Calculated properties

Within AM05, LaPt$_4$Zn$_2$ (I4/mmm) (at the lattice parameters of LaNi$_4$Zn$_2$) is found to have a density of states within about 0.2 eV of the Fermi level of 0.448 states/eV per atom.
Zr3MnO (Pm-3m) (-3% uniaxial strain along [110]) was studied in PBEsol, where its density of states within about 0.2 eV of the Fermi level equals 0.856 states/eV per atom, its spin polarisation near the Fermi level equals -16.47 %, its largest spin moment on one atom equals 3.349 μB, its energy relative to the unstrained cell equals 7.406 meV/atom and its uniaxial stress, positive in tension equals -4.445 GPa.
Within PBEsol, rock-salt TiC (Fm-3m) (+0.5% uniaxial strain along [110]) is found to have a density of states within about 0.2 eV of the Fermi level of 0.150 states/eV per atom, an energy relative to the unstrained cell of 0.305 meV/atom and a uniaxial stress, positive in tension of 2.119 GPa.
ScTi$_5$ (P-62m) was studied in LDA, where its density of states within about 0.2 eV of the Fermi level equals 1.055 states/eV per atom.
Within PBEsol, cubic perovskite SrFeO3 (Pm-3m) (+3% biaxial strain in the (110) plane) is found to have a density of states within about 0.2 eV of the Fermi level of 0.225 states/eV per atom, a spin polarisation near the Fermi level of -27.20 %, a largest spin moment on one atom of 2.757 μB, an energy relative to the unstrained cell of 20.50 meV/atom and a mean in-plane stress, positive in tension of 9.589 GPa. As measured, unstrained SrFeO3 (perovskite, Pm-3m) has an ordered moment of 2.7 μB (for Fe, 77 K, helical spin structure).
Within SCAN+rVV10, Ba2CdIn (Fm-3m) is found to have a density of states within about 0.2 eV of the Fermi level of 0.777 states/eV per atom and a mean Fermi velocity of 4.727 10⁵ m/s.
AuAg$_2$Zn (P4/mmm) was studied in r2SCAN+SOC, where its density of states within about 0.2 eV of the Fermi level equals 0.272 states/eV per atom.
Within r2SCAN, Pd$_2$MgCu$_3$ (P4/mmm) (at the lattice parameters of Pd$_2$AgCu$_3$) is found to have a density of states within about 0.2 eV of the Fermi level of 0.322 states/eV per atom.
LaScSbTe (R3m) was studied in r2SCAN+SOC, where its density of states within about 0.2 eV of the Fermi level equals 0.478 states/eV per atom and its mean Fermi velocity equals 5.326 10⁵ m/s.
Within vdW-DF-C09, VTiCN (P4/nmm) is found to have a density of states within about 0.2 eV of the Fermi level of 0.512 states/eV per atom.
Within HISS, Pd$_2$AgB (R3m) is found to have a density of states within about 0.2 eV of the Fermi level of 0.199 states/eV per atom and a mean Fermi velocity of 8.937 10⁵ m/s.
Within HSE12s, VTi$_2$SiC$_4$ (P3m1) (uniaxial strain ε = -0.5% along [11-20]) is found to have a density of states within about 0.2 eV of the Fermi level of 0.195 states/eV per atom, an energy relative to the unstrained cell of 0.257 meV/atom and a uniaxial stress, positive in tension of -1.390 GPa.
Within LDA, Rh$_2$CuAl (Fm-3m) is found to have a density of states within about 0.2 eV of the Fermi level of 0.960 states/eV per atom and a mean Fermi velocity of 3.544 10⁵ m/s.
Within vdW-DF2, Ba$_2$N$_2$H (C2/c) (+2% (001) biaxial strain) is found to have a density of states within about 0.2 eV of the Fermi level of 0.487 states/eV per atom, an energy relative to the unstrained cell of 2.221 meV/atom and a mean in-plane stress, positive in tension of 0.664 GPa.
A15 Cr$_3$Si was studied in OFR2, where its density of states within about 0.2 eV of the Fermi level equals 0.675 states/eV per atom.
Within BEEF-vdW, WSi$_2$C$_3$ (Imm2) is found to have a density of states within about 0.2 eV of the Fermi level of 0.437 states/eV per atom.
Nb$_3$Mo$_3$Pt$_2$ (R32) was studied in PBEsol, where its density of states within about 0.2 eV of the Fermi level equals 1.135 states/eV per atom, its shear modulus (Hill average) equals 99.30 GPa, its Young's modulus (Hill average) equals 263.3 GPa, its elastic constant C11 equals 382.2 GPa, its elastic constant C12 equals 181.3 GPa and its elastic constant C13 equals 199.2 GPa.
Within WC, W$_2$B (I4/mcm) (uniaxial strain ε = +1.5% along [100]) is found to have a density of states within about 0.2 eV of the Fermi level of 0.593 states/eV per atom.
VAu (Pmma) was studied in HSE06, where its density of states within about 0.2 eV of the Fermi level equals 0.623 states/eV per atom and its mean Fermi velocity equals 3.720 10⁵ m/s.
AgNi$_5$ (Pmmm) was studied in optB88-vdW, where its density of states within about 0.2 eV of the Fermi level equals 1.553 states/eV per atom, its spin polarisation near the Fermi level equals -76.57 % and its largest spin moment on one atom equals 0.620 μB.
HfTaGaC (P-3m1) (-0.5% (11-20) biaxial strain) was studied in rev-vdW-DF2, where its density of states within about 0.2 eV of the Fermi level equals 0.288 states/eV per atom.
Within optB88-vdW, GeS$_2$ (P6$_3$/mmc) is found to have a density of states within about 0.2 eV of the Fermi level of 0.458 states/eV per atom.
Within HSE06, ZrZnPb2 (P4/mmm) (at 1.5 GPa) is found to have a density of states within about 0.2 eV of the Fermi level of 0.504 states/eV per atom.
Mg2LuAs2 (P-3m1, trigonal) (constrained to the Mg2LaAs2 lattice) was studied in PBEsol+SOC, where its density of states within about 0.2 eV of the Fermi level equals 0.434 states/eV per atom.